{"compound": "TaIrO4", "space_group": "C2/m", "method": "HSE06 hybrid DFT", "formation energy per atom [eV atom⁻¹]": -1.89}
{"compound": "FeNi2O4", "space_group": "Fd-3m", "method": "r2SCAN meta-GGA", "remark": "doubtful: two programs disagree under PBEsol", "formation energy per atom [eV atom⁻¹]": -1.28}
{"compound": "Mg4CuIn", "space_group": "C2/c", "method": "MACE-MPA-0 (machine-learned potential)", "formation energy per atom [eV atom⁻¹]": -0.07}
{"compound": "ordered PbS0.6Se0.4", "space_group": "C2/m", "method": "r2SCAN meta-GGA", "formation energy per atom [eV atom⁻¹]": -0.68}
{"compound": "TaRu3Al2", "space_group": "P4/mmm", "method": "GGA-PBEsol", "formation energy per atom [eV atom⁻¹]": -0.65}
{"compound": "MgY2Zn2Cd2", "space_group": "C2/m", "method": "r²SCAN+D3(BJ)-ATM", "formation energy per atom [eV atom⁻¹]": -0.34}
{"compound": "Hf4Se7S", "space_group": "Pm", "method": "PET-OMat-S+D3(BJ) (machine-learned potential)", "formation energy per atom [eV atom⁻¹]": -1.38}
{"compound": "LaRuNAs", "space_group": "P4/nmm", "method": "r²SCAN+SOC", "remark": "doubtful: it includes the strain energy of another functional's geometry", "formation energy per atom [eV atom⁻¹]": -0.98}
{"compound": "ordered MgAl0.5Ga1.5O4", "space_group": "R-3m", "method": "r2SCAN meta-GGA", "formation energy per atom [eV atom⁻¹]": -2.63}
{"compound": "La4Al2O", "space_group": "I4/mmm", "method": "GGA-PBEsol", "formation energy per atom [eV atom⁻¹]": -0.93}
{"compound": "Ir2PdSi2", "space_group": "P4/mbm", "method": "SevenNet-0 (machine-learned potential)", "formation energy per atom [eV atom⁻¹]": -0.61}
{"compound": "Co2NiPd5", "space_group": "P2/m", "method": "MACE-MPA-0 (machine-learned potential)", "formation energy per atom [eV atom⁻¹]": 0.06}